First-principles data

| formula | symmetry | case | functional | remark | result |
|---|---|---|---|---|---|
| dissociative electron ionisation of isolated CrO2(OH)2 (products: CrO2(OH), OH⁺, 2 e⁻) | - | - | r2SCAN-D4//ωB97X-D3(BJ) | not checked against measurements; the double hybrid and the other functionals disagree | thermochemical threshold Eth(0 K) 16.78 eV |
| otherwise H-terminated Si(001)-(2×1) | - | reaction SiHCl3(g) → SiHCl2* + Cl* (dissociative adsorption; SiHCl2 goes to the As atom and Cl to the Si atom) at the two atoms of one dimer (bare Si and bare As), A = 2.36 nm² per surface cell | HSE06-D3(BJ)//r2SCAN+rVV10 | not checked against measurements; its electronic state is in doubt | reaction energy relative to the separated reactants -0.63 eV |
| monoclinic P21/c Hf0.5Zr0.5O2 with 6.25% cation-site Mn doping and 3.12% of O sites vacant for charge compensation | - | relaxed lattice parameters and positions (zero stress), one Hf15Zr15Mn2O62 SQS, no configurational averaging | HSE06 | not checked against measurements | computed electronic band gap (counting any defect levels) 4.02 eV |
| the reaction CH3CH* → CH2CH* + H* on Ru(10-11) | - | - | rev-vdW-DF2 | not checked against measurements | ΔE_rxn (species adsorbed separately) -0.26 eV |
| β-trisilicon tetranitride | P6_3/m | B on the Si site neighboring P on the Si site, charge -1, spin 1/2, about C1 symmetry, nucleus: B with 4 N at 1.59 to 1.61 Å, part of the defect, 3.04 Å from the atom with the most spin | DD-PBE0 on HSE06 geometries | this charge is never the stable one | isotropic ¹¹B hyperfine coupling constant 64.7 MHz; ¹¹B anisotropic hyperfine constant b (A∥ = a + 2b) 5.87 MHz; ¹¹B quadrupolar coupling constant CQ -0.24 MHz; net spin within the atom's Voronoi cell 0.056 electrons |
| Ge-Si bond oxidation in an aqueous medium with HO2⁻ as the oxidant (SiGe represented by a GeF3-SiH3 cluster) | - | reactants plus 3 explicit H2O, etchant conc. 1 M, multistep oxidative route | ωB97M-V/C-PCM//B3LYP-D4 | this method missed its lab check; ωB97M-V's barriers for Ge and SiGe are far above those from measured etch rates | ΔG‡ at 25 °C (maximum rise in G from the reactants or any prior minimum) 73.0 kJ/mol; common logarithm of the transition-state theory (TST) rate per bond per second in 1 molar etchant at 25 °C 0.0 |
| perovskite modification of YAlO3 | - | SG Pnma, stress = 0 | HSE06 on r2SCAN+rVV10 geometries | not checked against measurements | computed electronic band gap 7.38 eV |
| model native oxide of Mo: a-MoO3, 4.1 OH nm⁻² | - | reaction C6H6N* + H2O → aniline + OH* at a full inhibitor layer of aniline (bound by aniline + OH* → C6H6N* + H2O; 2.7 per nm²), A = 1.46 nm², P = 10 Pa | transition-state theory on optB88-vdW//r2SCAN+rVV10 | r2SCAN+rVV10 missed its lab check on layers' densities and losses; from a constrained structure, not a true saddle; one patch of a glass that a learned potential made; with estimated vibrations | log10 of the net turnover frequency in s⁻¹ at 150 °C, neglecting competing reactions 0.4; log10 of the net turnover frequency in s⁻¹ at 250 °C, neglecting competing reactions 0.9; log10 of the net turnover frequency in s⁻¹ at 350 °C, neglecting competing reactions 1.3; log10 of the net turnover frequency in s⁻¹ at 450 °C, neglecting competing reactions 1.6 |
| unsupported 8-cation-layer HfO2 (100) slab cleaved from the tetragonal P42/nmc phase | - | indexed with a = 3.6 Å, b = 3.6 Å, c = 5.2 Å, O adatoms in a peroxo configuration, 1 per 37 Å² cell on each face | one-shot HSE06 on r2SCAN+rVV10 orbitals and geometries | not checked against measurements; it may have no barrier to the lower form; rough, as the bare film leaves this phase; only metastable | energy to add oxygen from O2 to the adsorbate-free film as peroxide, per added atom (negative if downhill) 1.164 eV |
| Al0.67Sc0.33N (wurtzite, compensated vacancies, cation sites 2.08% vacant, N sites 2.08% vacant) | - | relaxed lattice parameters and positions (zero stress), one Al31Sc16N47 SQS, no configurational averaging | r2SCAN+rVV10 | - | longitudinal acoustic velocity along c (open circuit) 8.45 km s⁻¹ |
| a free-standing (001) film of 6 cation layers cut from monoclinic (P21/c) ZrO2 | - | at +3% biaxial strain, bare | HSE06 on r2SCAN+rVV10 geometries | this method missed its lab check; the k-mesh can miss a band edge | ionization energy (IE) from the bulk VBM to the mean vacuum level of the two faces 8.09 eV |
| the reaction BH2OC(CH3)(CHC(CH3)(O))* → BHOC(CH3)(CHC(CH3)(O))* + H* on Ni(111) | - | - | RPBE//rev-vdW-DF2 | the reactant is unbound in this method, so this means little | reaction barrier measured from the adsorbed reactant 0.02 eV |
| silicon (100) surface, 2×1 dimer reconstruction, with one hydrogen atom on each dimer atom | - | reaction Si-H* + Mo(NMe2)4 → Si-NMe2* + MoH(NMe2)3 (Mo(NMe2)4 = tetrakis(dimethylamido)molybdenum), A = 1.18 nm² per cell | optB88-vdW//r2SCAN+rVV10 | r2SCAN+rVV10 missed its lab check on barriers; from a constrained structure, not a true saddle | energy of the transition state with respect to the separated reactants 0.06 eV |
| the gas-phase dissociative electron attachment e⁻ + YBr3 → YBr2⁻ + Br | - | - | CCSD(T)//ωB97X-D3(BJ) | not checked against measurements | thermochemical threshold Eth(0 K) 2.89 eV |
| porous OSG low-k dielectric (SiCOH) with Si:CH3 = 3:2 (represented by Si27C18O45H54) | - | reaction Si-O + H2 → Si-H + H-O of one molecule with one Si-O bond, a single typical 1.63 Å bond between the attacked Si (bound to 3 O, 1 C) and the leaving O (bound to 2 Si, bond angle 133°) | PBE0-D3(BJ) on r2SCAN+rVV10 geometries | not checked against measurements; the glass is a bond-switching model | pre-reactive complex energy relative to the separated reactants (free molecule and empty glass) -0.10 eV |
| homogeneous gas reaction in which WF6 and AlH3 swap ligands to yield WHF5 and AlH2F | - | - | CCSD(T)//ωB97X-D3(BJ) | not checked against measurements; its basis overbinds saddles with such heavy atoms, so the barrier is probably too low | TS enthalpy at 298 K relative to separated reactants (singlet pathway, step 1 of 2) 0.4 kJ/mol |
| clean Co(0001) surface | - | C atom (bonded to O and Mo; one of 3 alike) of intact adsorbed Mo(CO)6, coverage 1.19 × 10¹⁴ cm⁻² | r2SCAN ΔSCF on r2SCAN+rVV10 geometries | not checked against measurements; at best metastable, as a reacted form is lower | chemical shift ΔEb of the C 1s photoelectron line after adding the work function of the surface without adsorbates, taking C attached to O and Mo in gas-phase Mo hexacarbonyl as zero -2.54 eV; initial-state part of the C 1s shift (relative to C bonded to O and Mo in gaseous hexacarbonylmolybdenum, after adding the adsorbate-free surface's work function) 0.04 eV; final-state (screening) part of the C 1s shift (relative to C bonded to O and Mo in gaseous hexacarbonylmolybdenum, after adding the adsorbate-free surface's work function) -2.58 eV |
| the gas-phase dissociative electron attachment e⁻ + AlCl2(OEt) → AlCl(OEt)⁻ + Cl | - | - | ωB97M-V//ωB97X-D3(BJ) | not checked against measurements | thermochemical threshold Eth(0 K) 3.04 eV |
| intermediate of the gas-phase ligand exchange Ru(EtCp)2 + AlCl3 → Ru(EtCp)Cl + Al(EtCp)Cl2 | - | spin singlet, original and newly formed bonds coexisting | ωB97X-D3(BJ) | - | Al–C separation for the bond created by the reaction 1.97 Å; Al–C Mayer BO (bond made in the reaction) 0.87 |
| reaction TiCl4(PH3)(g) → TiCl3(PH3)(g) + Cl(g) | - | - | r2SCAN-D4//ωB97X-D3(BJ) | not checked against measurements | ΔE_diss(0 K) 3.65 eV |
| amorphous InGaO_x (In/Ga = 1/1) | - | O atom (bonded to 1 In and 2 Ga at 1.82 to 2.21 Å), sample 2, generated by quenching, no defect introduced | LAK on r2SCAN geometries | such values missed their lab check; a learned potential made the glass | NQCC C_Q for ¹⁷O 4.11 MHz |
| amorphous SiO2 with 4.1 OH per nm² | - | Si atom (in C3H7Cl2Si; bonded to C and 2 Cl, and to O of the surface) of the adsorbed product of the step O-H* + Si(nPr)Cl3 → O-Si(nPr)Cl2* + HCl, coverage 0.69 per nm² | HSE06 ΔSCF on r2SCAN+rVV10 geometries | its lab check passed, but had no case like this; one small patch, and a learned potential made the glass; the surface is metastable, as it has a lower form; the product may have lower forms | Si 2p3/2 XPS binding energy referred to the vacuum level of the surface before adsorption and calibrated to a single measured peak 108.54 eV; Si 2p3/2 relative binding energy (substrate line set to zero) -0.37 eV |
| reaction AlCpCl* → Al(Cp)* + Cl* on Al/Co-terminated CoAl(110) | - | - | harmonic transition-state theory on rev-vdW-DF2 | this method missed its lab check on barriers | base-10 logarithm of the forward reaction rate constant in s⁻¹ at 200 °C 3.5; base-10 logarithm of the forward reaction rate constant in s⁻¹ at 300 °C 5.0; base-10 logarithm of the forward reaction rate constant in s⁻¹ at 400 °C 6.1; lg(k_rev/s⁻¹) at 300 °C, site-normalised, unit coverages 7.1 |
| amorphous InGaZnO4 cooled from the melt at 270 K/ps | - | O atom (bonded to 1 In, 2 Ga and 1 Zn; 3.96 Å from the defect) at interstitial H (charge +1; as a hydroxyl; nearest metals Ga at 2.4 Å, In at 2.6 Å, In at 2.8 Å, Zn at 2.9 Å and Ga at 3.1 Å) | r2SCAN | not checked against measurements; a learned potential made the glass; without the cell's charged background, about 0.2 eV higher per unit of positive charge; with the core hole its sign may differ | initial-state O 1s core-level binding energy shift relative to the O average in the defect-free film 0.44 eV; initial-state O 1s core-level binding energy shift relative to the same atom in the defect-free structure 0.14 eV |